Simulation summary

Within scalar-relativistic LDA, a free pair of neutral neon and manganese atoms (energies in the center-of-mass system, collision at zero impact parameter, lowest state found) (remark: not checked against measurements) is found to have a distance of closest approach (at 1 eV) of 1.840 Å, a distance of closest approach (at 3 eV) of 1.582 Å, a distance of closest approach (at 10 eV) of 1.322 Å, a distance of closest approach (at 30 eV) of 1.082 Å, a distance of closest approach (at 100 eV) of 0.811 Å and a distance of closest approach (at 300 eV) of 0.585 Å. a free pair of neutral titanium and rubidium atoms (energies in the center-of-mass system, collision at zero impact parameter, lowest state found) was studied in scalar-relativistic ωB97M-V (remark: not checked against measurements), where its distance of closest approach (at 1000 eV) equals 0.560 Å and its distance of closest approach (at 3000 eV) equals 0.3867 Å. a free pair of neutral titanium and xenon atoms (energies in the center-of-mass system, collision at zero impact parameter, lowest state found) was studied in scalar-relativistic CCSD(T) (remark: not checked against measurements), where its distance of closest approach (at 1 eV) equals 2.563 Å, its distance of closest approach (at 30 eV) equals 1.505 Å, its distance of closest approach (at 100 eV) equals 1.164 Å, its distance of closest approach (at 300 eV) equals 0.881 Å, its distance of closest approach (at 1000 eV) equals 0.616 Å and its distance of closest approach (at 3000 eV) equals 0.4308 Å. Within scalar-relativistic MP2, a free pair of neutral oxygen and chromium atoms (energies in the center-of-mass system, collision at zero impact parameter, lowest state found) (remark: not checked against measurements) is found to have a distance of closest approach (at 1 eV) of 1.223 Å, a distance of closest approach (at 3 eV) of 1.179 Å, a distance of closest approach (at 10 eV) of 1.080 Å, a distance of closest approach (at 30 eV) of 0.923 Å, a distance of closest approach (at 100 eV) of 0.723 Å and a distance of closest approach (at 300 eV) of 0.552 Å. an isolated pair of neutral Ru and Ba atoms (lowest electronic state found, head-on collision, by centre-of-mass energy) was studied in scalar-relativistic LDA (remark: not checked against measurements), where its distance of closest approach (at 1000 eV) equals 0.715 Å and its distance of closest approach (at 3000 eV) equals 0.518 Å. Within scalar-relativistic CCSD(T), a free pair of neutral sulfur and germanium atoms (energies in the center-of-mass system, collision at zero impact parameter, lowest state found) (remark: not checked against measurements) is found to have a distance of closest approach (at 1000 eV) of 0.502 Å and a distance of closest approach (at 3000 eV) of 0.3318 Å. an isolated pair of neutral Sr and Cd atoms (lowest electronic state found, head-on collision, by centre-of-mass energy) was studied in scalar-relativistic MP2 (remark: not checked against measurements; less sure, as one determinant describes the pair poorly), where its distance of closest approach (at 30 eV) equals 1.508 Å. an isolated pair of neutral S and Ar atoms (lowest electronic state found, head-on collision, by centre-of-mass energy) was studied in scalar-relativistic ωB97M-V (remark: not checked against measurements), where its distance of closest approach (at 1 eV) equals 2.261 Å, its distance of closest approach (at 3 eV) equals 1.752 Å, its distance of closest approach (at 10 eV) equals 1.465 Å, its distance of closest approach (at 30 eV) equals 1.221 Å, its distance of closest approach (at 100 eV) equals 0.957 Å and its distance of closest approach (at 300 eV) equals 0.685 Å. Within scalar-relativistic CCSD(T), an isolated pair of neutral Br and Pb atoms (lowest electronic state found, head-on collision, by centre-of-mass energy) (remark: not checked against measurements; lacks spin-orbit coupling, which matters here) is found to have a distance of closest approach (at 1 eV) of 1.997 Å, a distance of closest approach (at 3 eV) of 1.914 Å, a distance of closest approach (at 10 eV) of 1.740 Å, a distance of closest approach (at 30 eV) of 1.509 Å and a distance of closest approach (at 100 eV) of 1.217 Å. a free pair of neutral tellurium and mercury atoms (energies in the center-of-mass system, collision at zero impact parameter, lowest state found) was studied in scalar-relativistic ωB97M-V (remark: not checked against measurements), where its distance of closest approach (at 1000 eV) equals 0.777 Å and its distance of closest approach (at 3000 eV) equals 0.571 Å. a free pair of neutral nitrogen and tantalum atoms (energies in the center-of-mass system, collision at zero impact parameter, lowest state found) was studied in scalar-relativistic r2SCAN (remark: not checked against measurements; lacks spin-orbit coupling, which matters here), where its distance of closest approach (at 1 eV) equals 1.304 Å, its distance of closest approach (at 3 eV) equals 1.270 Å, its distance of closest approach (at 10 eV) equals 1.184 Å, its distance of closest approach (at 30 eV) equals 1.045 Å and its distance of closest approach (at 100 eV) equals 0.848 Å. a free pair of neutral cobalt and niobium atoms (energies in the center-of-mass system, collision at zero impact parameter, lowest state found) was studied in scalar-relativistic r2SCAN (remark: not checked against measurements; r2SCAN's free Co atom has a configuration that isn't the lowest in CCSD(T)), where its distance of closest approach (at 1 eV) equals 1.573 Å, its distance of closest approach (at 3 eV) equals 1.508 Å, its distance of closest approach (at 10 eV) equals 1.378 Å, its distance of closest approach (at 30 eV) equals 1.213 Å and its distance of closest approach (at 100 eV) equals 0.996 Å. Within scalar-relativistic LDA, a free pair of neutral phosphorus and chlorine atoms (energies in the center-of-mass system, collision at zero impact parameter, lowest state found) (remark: not checked against measurements) is found to have a distance of closest approach (at 1 eV) of 1.517 Å, a distance of closest approach (at 3 eV) of 1.465 Å, a distance of closest approach (at 10 eV) of 1.344 Å, a distance of closest approach (at 30 eV) of 1.171 Å, a distance of closest approach (at 100 eV) of 0.919 Å and a distance of closest approach (at 300 eV) of 0.648 Å. a free pair of neutral chlorine and osmium atoms (energies in the center-of-mass system, collision at zero impact parameter, lowest state found) was studied in scalar-relativistic Hartree-Fock (remark: not checked against measurements), where its distance of closest approach (at 300 eV) equals 0.833 Å, its distance of closest approach (at 1000 eV) equals 0.596 Å and its distance of closest approach (at 3000 eV) equals 0.4212 Å. a free pair of neutral magnesium and tin atoms (energies in the center-of-mass system, collision at zero impact parameter, lowest state found) was studied in scalar-relativistic r2SCAN (remark: not checked against measurements), where its distance of closest approach (at 1000 eV) equals 0.523 Å and its distance of closest approach (at 3000 eV) equals 0.3523 Å. a free pair of neutral arsenic and molybdenum atoms (energies in the center-of-mass system, collision at zero impact parameter, lowest state found) was studied in scalar-relativistic r2SCAN (remark: not checked against measurements), where its distance of closest approach (at 1000 eV) equals 0.621 Å and its distance of closest approach (at 3000 eV) equals 0.4466 Å. Within scalar-relativistic r2SCAN, a free pair of neutral zirconium and indium atoms (energies in the center-of-mass system, collision at zero impact parameter, lowest state found) (remark: not checked against measurements) is found to have a distance of closest approach (at 300 eV) of 0.935 Å, a distance of closest approach (at 1000 eV) of 0.695 Å and a distance of closest approach (at 3000 eV) of 0.4907 Å. Within scalar-relativistic Hartree-Fock, a free pair of neutral sodium and bromine atoms (energies in the center-of-mass system, collision at zero impact parameter, lowest state found) (remark: not checked against measurements) is found to have a distance of closest approach (at 1 eV) of 1.825 Å, a distance of closest approach (at 3 eV) of 1.724 Å, a distance of closest approach (at 10 eV) of 1.511 Å, a distance of closest approach (at 30 eV) of 1.219 Å, a distance of closest approach (at 100 eV) of 0.906 Å and a distance of closest approach (at 300 eV) of 0.684 Å. a free pair of neutral technetium and hafnium atoms (energies in the center-of-mass system, collision at zero impact parameter, lowest state found) was studied in scalar-relativistic PBE0 (remark: not checked against measurements), where its distance of closest approach (at 300 eV) equals 0.929 Å, its distance of closest approach (at 1000 eV) equals 0.705 Å and its distance of closest approach (at 3000 eV) equals 0.521 Å. Within scalar-relativistic PBE0, a free pair of neutral chromium and zirconium atoms (energies in the center-of-mass system, collision at zero impact parameter, lowest state found) (remark: not checked against measurements) is found to have a distance of closest approach (at 1 eV) of 1.676 Å, a distance of closest approach (at 3 eV) of 1.574 Å, a distance of closest approach (at 10 eV) of 1.413 Å, a distance of closest approach (at 30 eV) of 1.227 Å, a distance of closest approach (at 100 eV) of 1.001 Å and a distance of closest approach (at 300 eV) of 0.799 Å. Within scalar-relativistic CCSD(T), an isolated pair of neutral Cl and K atoms (lowest electronic state found, head-on collision, by centre-of-mass energy) (remark: not checked against measurements) is found to have a distance of closest approach (at 1 eV) of 1.865 Å, a distance of closest approach (at 3 eV) of 1.779 Å, a distance of closest approach (at 10 eV) of 1.583 Å, a distance of closest approach (at 30 eV) of 1.287 Å, a distance of closest approach (at 100 eV) of 0.970 Å and a distance of closest approach (at 300 eV) of 0.711 Å. a free pair of neutral silicon and zirconium atoms (energies in the center-of-mass system, collision at zero impact parameter, lowest state found) was studied in scalar-relativistic PBE0 (remark: not checked against measurements), where its distance of closest approach (at 1 eV) equals 1.772 Å, its distance of closest approach (at 3 eV) equals 1.691 Å, its distance of closest approach (at 10 eV) equals 1.519 Å, its distance of closest approach (at 30 eV) equals 1.292 Å, its distance of closest approach (at 100 eV) equals 1.021 Å and its distance of closest approach (at 300 eV) equals 0.754 Å. an isolated pair of neutral Be and Pb atoms (lowest electronic state found, head-on collision, by centre-of-mass energy) was studied in scalar-relativistic MP2 (remark: not checked against measurements; lacks spin-orbit coupling, which matters here), where its distance of closest approach (at 1 eV) equals 1.816 Å, its distance of closest approach (at 3 eV) equals 1.669 Å, its distance of closest approach (at 10 eV) equals 1.426 Å, its distance of closest approach (at 30 eV) equals 1.139 Å and its distance of closest approach (at 100 eV) equals 0.851 Å. Within scalar-relativistic Hartree-Fock, an isolated pair of neutral O and Te atoms (lowest electronic state found, head-on collision, by centre-of-mass energy) (remark: not checked against measurements) is found to have a distance of closest approach (at 1000 eV) of 0.4738 Å and a distance of closest approach (at 3000 eV) of 0.3057 Å.